pristine Ru(0001), reaction SiMe3(NHSiMe3) → C6H18NSi2* + H* (by C-H scission; SiMe3(NHSiMe3) = hexamethyldisilazane), 1.01 nm² supercell by r2SCAN+rVV10 → dTS(C–H) of the bond cleaved in the reaction 1.45 Å, lower limit of the transition-state imaginary frequency 882 cm^-1, zero-point energy correction to the transition-state energy relative to the separated reactants -0.18 eV
aminated monoclinic HfO2(001) with bridging NH2 at 3.8 per nm² and bridging OH at 3.8 per nm², etch step *Hf + *OH + HCl(g) → *Hf-Cl + H2O(g) (HCl turning OH into H2O), 1.06 nm² surface cell by rev-vdW-DF2//r2SCAN+rVV10 (remark: not checked against measurements; the surface is metastable, as it has a lower form) → E_ads before reaction (negative = bound) -0.25 eV, minimum ΔE_rxn over the sites sampled (separated reactants → separated products) 0.70 eV
gaseous Zn(dmae)2, dmae: 2-dimethylaminoethoxo by PBE0-D3(BJ) → molecular dipole moment 4.04 D, energy of the highest-lying occupied molecular orbital -6.07 eV, computed frontier orbital energy gap 5.72 eV, ZPE 759.1 kJ mol⁻¹, standard molar entropy at 298 K 521 J/(mol K), harmonic IR peak position of the most intense band 1151 cm^-1
gas-phase dissociative attachment (e + CF3OCF3 → CF3⁻ + CF3O), parent molecule: bis(trifluoromethyl) ether by ωB97M-V//ωB97X-D3(BJ) (remark: not checked against measurements) → thermochemical threshold Eth(0 K) 2.74 eV
aqueous equilibrium [MoO3(OH)]⁻ + C2H2O4 ⇌ [MoO2(C2O4)(OH)(H2O)]⁻, ligand, in any protonation state: oxalate by ωB97M-V/SMD//B3LYP-D4 with no outer waters (remark: not checked against measurements, and ωB97M-V/SMD's mean absolute error on binding constants is 8.1 log units) → log K at 25 °C 7.4, standard Gibbs energy of reaction (ΔrG°) at 25 °C -42.2 kJ mol⁻¹
gas-phase reaction RhCl(CO)2 + NH3 → Rh(NH2)(CO)2 + HCl by CCSD(T)//PBE0-D3(BJ) (remark: not checked against measurements) → ΔH_rxn at 298 K 76.4 kJ mol⁻¹
Ga2S3 analogue of monolayer α-In2Se3, in a form that is polar, but stacked as AbBaC, on the polar form's lattice by r2SCAN+rVV10 (remark: not checked against measurements) → total energy minus that of the polar structure 5.51 meV per 5-atom cell
molecular O2 at an interstitial site in a-InGaZnO4 generated with a cooling rate of 3 K/ps by HSE (remark: a learned potential made the glass; not checked against measurements, and a related check on crystals missed) → standard deviation of the (0/-2) charge transition level across sites adjacent to voids 0.20 eV, standard deviation of the (0/-1) charge transition level across sites adjacent to voids 0.24 eV, standard deviation of the (-1/-2) charge transition level across sites adjacent to voids 0.23 eV
La3Pd5Si (lanthanum palladium silicide) (Imma, No. 74), r²SCAN geometry, a < c < b setting by PBEsol + Boltzmann transport with a constant relaxation time (remark: the same calculation in r2SCAN missed its lab check on Hall coefficients for a constant mean free path) → ordinary Hall coefficient R0 at 295 K in a weak field parallel to a (negative for electron-like carriers) -7.86 ×10⁻¹⁰ m³/C, normal Hall coefficient at 295 K (low field along b, negative for n-type conduction) -6.47 ×10⁻¹⁰ m³/C, 295 K low-field ordinary Hall coefficient (B along c, electrons negative, holes positive) -10.0 ×10⁻¹⁰ m³/C, direction-averaged ordinary low-field Hall coefficient RH at 295 K (negative for electrons) -8.12 ×10⁻¹⁰ m³/C
LaRu2Ge2 (lanthanum ruthenium germanide) (I4/mmm, No. 139), r2SCAN-relaxed structure by LAK → (ρ₀λ)_a, constant mean free path 25.4 ×10⁻¹⁶ Ω m², ρ₀λ product along c (constant mean free path approximation) 10.5 ×10⁻¹⁶ Ω m², resistivity scaling figure of merit ρλ (constant-λ approximation, from orientation-averaged σ) 17.2 ×10⁻¹⁶ Ω m²
reaction of adsorbed Ta(CH3)3Cl2 with adsorbed H to form adsorbed Ta(CH3)2Cl2 and adsorbed CH4 on the Si-terminated (10-12) facet of TaSi2 by optB88-vdW//rev-vdW-DF2 (remark: this method puts whole depositions too far uphill; the surface itself rearranges) → reaction energy E_rxn, non-interacting separate adsorbates -0.75 eV
cobalt monosilicide (P213, No. 198), point defect P_Co by PBEsol + defect scattering theory (remark: not checked against measurements; only the initial slope, as a whole at.% may add far less; may not be converged with the cell's size) → specific residual resistivity (dilute limit) 2040 μΩ cm per at.%
disilicon dinitride oxide (Cmc21, No. 36), point defect v_Si, charge -1, spin 1/2, about C1 symmetry, nucleus: Si with 1 O at 1.63 Å and 3 N at 1.71 to 1.74 Å, 1.71 Å from the atom with the most spin, the higher in isotropic coupling's size of 2 such by HSE (remark: this charge is never the stable one; the isotropic part lacks core polarization) → ²⁹Si a_iso 31.1 MHz, silicon-29 dipolar hyperfine coupling constant (A∥ − A_iso)/2 -0.81 MHz
bare NiAl(110), surface Al atom (bonded to 6 Ni and 2 Al, and to N of the adsorbate; 0.2 Å above the adsorbate-free surface's top heavy atom; one of 2 alike) beside reacted SiH(NMe2)3 (split into C6H18N3Si (on Al and Ni) and H (on Ni)), coverage 1.08 per nm² by PBEsol ΔSCF on r2SCAN+rVV10 geometries (remark: its lab check passed, but had no case like this; its calibration, in a metal, may not carry over; other products may be lower) → Al 2p3/2 binding energy (referenced to the Fermi level, calibrated to one measured line) 72.87 eV
gas-phase abstraction Pt(CH3)2(cod) + CH3 → Pt(CH2)(CH3)(cod) + CH4, cod: 1,5-cyclooctadiene by transition-state theory with Eckart tunneling on PW6B95-D3(BJ)//ωB97X-D3(BJ) (remark: not checked against measurements) → log10 k_HPL at 100 °C (k in cm³/molecule/s) -17.1, log10 k_HPL at 200 °C (k in cm³/molecule/s) -16.4, log10 k_HPL at 300 °C (k in cm³/molecule/s) -15.9, log10 k_HPL at 400 °C (k in cm³/molecule/s) -15.5
HfO2:Ca (3.12 cat%) in the monoclinic P21/c phase with compensating V_O on 1.56% of sites, coherent with the (001) plane of the polar phase at -1% biaxial strain, in its own most stable orientation, one SQS supercell (Hf31CaO63) by r²SCAN (remark: not checked against measurements) → relative energy (polar Pca2_1 film = 0) -43.9 meV per formula unit
reaction Nb(CO)* → Nb* + CO* on Si-terminated NbSi2(10-12) by RPBE//rev-vdW-DF2 (remark: this method puts whole depositions too far uphill; the surface itself rearranges) → reaction energy E_rxn, non-interacting separate adsorbates 0.24 eV
wurtzite aluminium nitride, B_Al-C_N pair, charge -1, atom: B with 1 C at 1.63 Å and 3 N at 1.69 to 1.74 Å, part of the defect by HSE06 ΔSCF on r2SCAN geometries (remark: such values missed their lab check, which had only other elements) → B 1s core-level binding energy shift relative to substitutional B on the Al site in charge state 0 -1.45 eV
TiAl (P4/mmm), P trapped at a vacancy of Ti by r²SCAN (remark: not checked against measurements; run without spin, though r2SCAN would give the crystal moments) → log10 of the vacancy concentration per host atom required to trap 50% of the P at 100 °C -47.9, log10 of the vacancy concentration per host atom required to trap 50% of the P at 400 °C -27.5, log10 of the vacancy concentration per host atom required to trap 50% of the P at 800 °C -18.1
CH3N(CH2)NH2 adsorbed on the W (110) facet by optB88-vdW//rev-vdW-DF2 (remark: the same calculation in rev-vdW-DF2 missed its lab check) → ΔE_form with CH4, NH3 and H2 gases as the energy reference 1.43 eV
amorphous SiO2 with 4.1 OH per nm², reaction Ru(acac)2(CO)2 → Ru(acac)2(CO)* + CO (Ru(acac)2(CO)2 = bis(acetylacetonato)dicarbonylruthenium) at a full inhibitor layer of (dimethylamino)trimethylsilane (bound by SiMe3(NMe2) + H* → SiC3H9* + C2H7N; 2.8 per nm²), 1.45 nm² cell, gas at 10 Pa by transition-state theory on HSE06-D3(BJ)//r2SCAN+rVV10 (remark: not checked against measurements; a higher saddle may lie on the way; from a constrained structure, not a true saddle; one patch of a glass that a learned potential made; the slab has a lower form; with estimated vibrations) → Ea(from adsorbed state, 250 °C) in the Arrhenius rate law 3.06 eV, log10 of the surface reaction rate constant relative to the adsorbed state, k in s⁻¹, T = 250 °C -18.4, log10 of the backward rate constant (s⁻¹) at 250 °C 10.7, log10 of the probability of reaction per gas-surface collision at 250 °C -29.6
wurtzite gallium mononitride, point defect Co_Ga, charge -1, spin 3/2, about C3v symmetry, nucleus: Co with 4 N at 2.02 to 2.03 Å, part of the defect and with the most spin by r2SCAN on HSE06 geometries → net unpaired spin inside the atomic Voronoi polyhedron 2.557 electrons
aluminium (Fm-3m, No. 225), Cu_Al at the 60° 1/2⟨110⟩ dislocation, b = 1/2⟨110⟩, line direction ⟨110⟩, slip plane (111), defect spacing of 8.5 Å along the line by GGA-PBEsol (remark: the same calculation in r2SCAN missed its lab check) → dislocation binding energy Eb (Eb > 0 means attraction) 0.21 eV
Si0.5Ge0.5(100)-(2×1), with one H on each dimer atom, etch step (*Ge)2(*SiH)Ge(OH) + H2O(g) → (*Ge)(*SiH)Ge(OH)2 + *GeH (H2O breaking the Ge-Ge back bond), 1.22 nm² cell by transition-state theory on RPBE//r2SCAN+rVV10 (remark: r2SCAN+rVV10 missed its lab check on barriers; one random arrangement of the alloy) → log10 of the reaction rate per free site in s⁻¹ from the gas phase at 1 Torr and 25 °C -23.9, log10 of the reaction rate per free site in s⁻¹ from the gas phase at 1 Torr and 250 °C -13.0, log10 of the reaction rate per free site in s⁻¹ from the gas phase at 1 Torr and 600 °C -7.0
dissociative electron attachment to gas-phase AlHBr yielding AlBr⁻ + H by PBE0-D3(BJ)//ωB97X-D3(BJ) (remark: not checked against measurements) → thermochemical threshold Eth(0 K) 1.16 eV
a-Ta2O5 with a surface OH coverage of 4.7 per nm², reaction O-H* + MoO2Cl2 → O-MoOCl2(OH)* at a full inhibitor layer of butylphosphonic acid (bound by BuPO3H2 + OH* → PC4H10O3* + H2O; 4.7 per nm²), less one molecule per cell,, 1.27 nm² supercell by r2SCAN+rVV10 (remark: a surface atom is drawn up, over an unknown barrier; an unconfirmed saddle; one patch of a glass that a learned potential made; the reference layer relaxed to a lower form; the slab has a lower form) → shorter active H-O distance in the transition state 1.14 Å, TS H···O distance, longer reacting contact 1.32 Å, reacting Mo-O distance at the transition state 2.07 Å
rutile TiO2, (100) film clamped to the lattice of SnO2, space group Pnn2 by r2SCAN+rVV10 (remark: not checked against measurements) → total-energy difference (strained minus stress-free cell) 235.5 meV per formula unit, average biaxial stress (+ tensile, − compressive) 14.4 GPa, in-plane strain ε∥ applied via the basal lattice parameter (> 0 for tension) 3.56 %, in-plane strain εc imposed through lattice constant c (tensile > 0) 8.48 %
pristine p(2×2)-reconstructed Si(100) with buckled dimers, F atom (bonded to C; one of 6 alike) of intact adsorbed hexafluoroacetylacetone (enol), adsorbate coverage of 0.85 per nm² by r2SCAN ΔSCF on r2SCAN+rVV10 geometries (remark: not checked against measurements) → F 1s CLS w.r.t. the C-bound F site of gas-phase H(hfac) (heavy-neighbour distance 1.34 Å) -1.36 eV, initial-state part of the F 1s shift (relative to F bonded to C in gaseous Hhfac, 1.34 Å from its heavy neighbour) -0.23 eV, final-state (screening) part of the F 1s shift (relative to F bonded to C in gaseous Hhfac, 1.34 Å from its heavy neighbour) -1.13 eV
one adsorbed C atom on an Ta(110) substrate by RPBE (remark: not checked against measurements) → Eb of the adatom relative to the free atom (negative = bound) -8.607 eV
dissociative attachment process e + HOCO → H⁻ + CO2 in the gas phase, parent molecule: hydroxyformyl radical by B2GP-PLYP-D3(BJ)//ωB97X-D3(BJ) (remark: not checked against measurements) → thermochemical threshold Eth(0 K) -0.65 eV
RuCp2 adsorbed on fluorinated anatase TiO2(101), with 5.2 terminal F and 5.2 bridging F per nm², adsorbed as the whole molecule, 0.86 per square nanometre by r2SCAN+rVV10 (remark: the gap nearly closes, so it's sensitive to the cell and method) → d_min(H_ads···F_surf), nonbonded 2.50 Å, maximum adsorption-induced Ru–C bond length change 0.015 Å
HfI4/H(1 ML, fcc)/Co(0001), adsorbed as the whole molecule, 1.19 per square nanometre by vdW-DF2 (remark: not checked against measurements) → Ead (negative values indicate attraction to the surface) -0.60 eV